Simulation summary

The reaction Si-O + HBr → Si-Br + H-O of one molecule with one Si-O bond in amorphous SiO₂ network (one representative site, d(Si–O) = 1.61 Å, ∠Si–O–Si = 158°, attacked Si bound to 4 O, leaving O to 2 Si) was studied in PBE0-D3(BJ) on r2SCAN+rVV10 geometries (remark: barely checked against measurements; a learned potential made the glass; probably about 0.2 eV too low, to judge by coupled cluster on molecules), where its E(TS) − E(free molecule) − E(empty glass) equals 1.58 eV and its barrier to reaction from the molecule's energetically most favourable state beside the bond equals 1.91 eV.